First-principles data

## Ge4Se3S (P-1), Mo on Ge's site, an ordered alloy, on the 2i site with 1 S + 2 Se neighbours at a mean 2.53 Å
DD-RSH-CAM results
remark: less sure for a partly filled d or f shell
donor level (+/0) above E_v: 0.79 eV
donor level (+/0) below E_c: 0.62 eV
acceptor level (0/-) above E_v: 1.10 eV
acceptor level (0/-) below E_c: 0.31 eV